Y₃AlN₄ (P3m1), in the unit cell of In₃AlN₄ | DFT (PBEsol) | electron band mass 0.35 m0
Hf₂Zr₂NbN₅ (I4/mmm), 10 GPa | rSCAN | mean density of states in a window of roughly ±0.2 eV centred on EF 0.287 states/eV per atom
La8NiAl3 (P63mc) | DFT (PBE) | formation energy from the elements -0.26 eV atom⁻¹
Fe₂Co₃Au₃ (Pmmm) | DFT (PBEsol) (remark: doubtful: it includes the strain energy of another functional's geometry) | formation energy from the elements 0.18 eV atom⁻¹
IrSb₃ (Im3̄) | DFT (r2SCAN) (remark: without LO-TO splitting) | highest Γ-point phonon frequency 210 1/cm
YScAlN₃ (Imm2) | DFT (PBEsol) (remark: doubtful) | electron band mass 0.28 m0
GeSb₂Se₂Te₂ (Imm2) | DFT (PBE) | formation energy from the elements -0.08 eV atom⁻¹
Sn₂Ge₄Se₃Te₃ (Cm) | DFT (PBE) | volume per atom 28.5 Å³/atom
rutile CrO₂, biaxial ε∥ = -0.8%, (110) plane | DFT (PBE) | mean density of states in a window of roughly ±0.2 eV centred on EF 0.215 states/eV per atom | spin polarization P close to the Fermi level 100 % | largest on-site spin moment 2.244 Bohr magnetons
Cr₄S₃OBr₄, two-dimensional structure, biaxially strained in plane by +2% | DFT (r2SCAN) | largest on-site spin moment 3.050 Bohr magnetons
HfTi₃O₈ (C222), [100] axis strained uniaxially by +0.75% | hybrid DFT (HSE06) | theoretical smallest direct gap 3.746 eV
rock-salt SnTe (Fm-3m), -3% biaxial strain in the (001) plane | DFT (PBE) | total energy per atom referenced to zero strain 23.82 meV atom⁻¹ | mean in-plane stress σ∥ (positive = tensile) -4.286 GPa